First-principles data

Compound & Symmetry & System & Method & Remark & Result \\
\hline
Al$_{7}$GaN$_{8}$ & No. 8 & B$_\text{N}$, chemically ordered alloy, 4b position with a first shell of 3 Al and 1 Ga at a mean radius of 1.90 Å & HSE06 hybrid DFT & - & no-phonon line energy for hole trapping by the defect in charge state -1 2.71 eV; E$_{rel}$ (h⁺ capture at q = -1) 0.69 eV; average vibrational quantum for hole capture by a center of charge -1 74 meV; lower bound on the Huang–Rhys factor S for hole capture in charge state -1 9.3; classical barrier for nonradiative hole capture in charge state -1 1.47 eV; PL peak position for radiative hole capture by the -1 charge state 2.02 eV \\
gas-phase reaction Cu(thd) → Cu + thd & - & thd: 2,2,6,6-tetramethyl-3,5-heptanedionato & a collision-limit estimate on ωB97M-V//PBE0-D3(BJ) & not checked against measurements & upper limit of log10 k∞ (k∞ in s⁻¹) at 200 °C -19.1; upper limit of log10 k∞ (k∞ in s⁻¹) at 300 °C -12.5; upper limit of log10 k∞ (k∞ in s⁻¹) at 400 °C -8.0 \\
Si & No. 227 & interstitial chromium atom at a 90° Shockley partial dislocation, Burgers vector 1/6⟨112⟩, line along ⟨110⟩, glide plane (111), core structure: glide set, with the single-period reconstruction, one defect per 15.4 Å of line & dielectric-dependent r²SCAN hybrid on r²SCAN geometries & the same calculation in r2SCAN missed its lab check; the clean core has a lower form, which was corrected for & binding energy to the dislocation in charge state +1 (positive = attractive) 0.42 eV \\
(O$_{2}$)_i in a-In$_{2}$O$_{3}$ & - & void-adjacent site where it sits as triplet O$_{2}$ in charge state 0, one O not bonded to any metal, the other bonded to In at 2.62 Å & HSE06 (relaxed in HSE06) & a learned potential made the glass; not checked against measurements, and a related check on crystals missed; one site in one model & effective correlation energy U -0.46 eV \\
O-deficient, Ga-doped monoclinic Hf$_{0.5}$Zr$_{0.5}$O$_{2}$ (P21/c), 6.25% of cation sites holding Ga and 1.56% of O sites empty for charge neutrality & - & lattice-matched to the polar phase's (001) plane under -2% biaxial strain, own minimum-energy orientation, cation disorder from a single Hf$_{15}$Zr$_{15}$Ga$_{2}$O$_{63}$ SQS & HSE06 on r²SCAN+rVV10 geometries & not checked against measurements & energy referenced to the polar Pca21 film -49.2 meV per formula unit \\
*SiHCl → *SiH + *Cl on t-WSi$_{2}$(112) (tetragonal phase, Si-terminated) & - & - & harmonic transition-state theory on RPBE//rev-vdW-DF2 & - & log10 k$_{fwd}$ (s⁻¹) at 200 °C 9.7; log10 k$_{fwd}$ (s⁻¹) at 300 °C 10.2; log10 k$_{fwd}$ (s⁻¹) at 400 °C 10.5 \\
the asymmetric 48.2° grain boundary (5 -7 1)/(-1 -1 1) (Σ15) in fcc Cu & - & - & r2SCAN meta-GGA & not checked against measurements & grain boundary formation energy 0.86 J m-2 \\
Sb-doped Si$_{3}$Ge (P-4m2, 6.25% of Ge sites substituted, 7.5×10²⁰ cm⁻³) & - & ordered alloy supercell, periodic charge-neutral doping, pristine r2SCAN lattice constants, SOC not included & TASK on r²SCAN geometries & not checked against measurements & free-electron density normalized to the dopant density (n/N$_{dop}$) 1 \\
a-In–Ga–Zn–O with cation ratio In:Ga:Zn = 2:3:1 & - & Ga atom (neighbours O at 1.80, 1.87 and 2.09 Å; nearest metal Zn at 3.10 Å; 1.73 Å from the defect) with the most spin in its sphere at an O vacancy (charge +1; the missing O was bonded to 1 In and 2 Ga; nearest metals Ga at 1.7 Å, In at 2.1 Å, Ga at 2.3 Å, Ga at 3.2 Å and Ga at 3.7 Å) & LAK on r²SCAN geometries & a learned potential made the glass; this form is never the stable one in HSE06 & atomic s spin population ρ$_{s}$ in the PAW sphere 0.135 electrons; p component of the local spin magnetization in the PAW sphere 0.109 electrons; atomic d spin population ρ$_{d}$ within the PAW radius 0.000 electrons \\
α-cristobalite SiO$_{2}$(101) with 4.9 Q3 silanols (single Si-OH) per nm² & - & reaction O-SiH2I* + H2O + H2O → O-SiH2(OH)* + HI + H2O (co-reactant's ligand exchange; following O-H* + SiH2I2 → O-SiH2I* + HI; the grafted Si is bonded to one O of the surface), surface cell area 1.63 nm² & r²SCAN+rVV10 & this method missed its lab check on barriers; a higher saddle may lie on the way & activation barrier from an intermediate 0.69 eV; relative energy of the transition state (zero = separated reactants) -0.68 eV; reverse barrier relative to an intermediate state 0.88 eV; E$_{a}$,overall incl. desorption (largest energy increase from any state to a later one) 1.51 eV \\
gas-phase dissociation ZrCl3(OtBu)⁻ → ZrCl2(OtBu)⁻ + Cl & - & - & ωB97M-V//ωB97X-D3(BJ) & not checked against measurements & dissociation energy D_0 5.08 eV \\
non-crystalline Y$_{2}$Si$_{2}$O$_{7}$ & - & reaction Si-O + H2O → Si-OH + H-O of one molecule with one Si-O bond, at one 1.66 Å bond picked as typical, with the attacked Si bonded to 4 O, and the leaving O to 1 Si and 2 Y at angles of 99° and 126° to the bond, at the transition state & r²SCAN+rVV10 & a learned potential made the glass; other bonds change too; a higher saddle may lie on the way & Bader charge on Si at the site of attack 3.19 e; leaving O Bader charge -1.36 e; QTAIM charge of the molecule's O atom -1.47 e; transferred-H Bader charge 0.60 e \\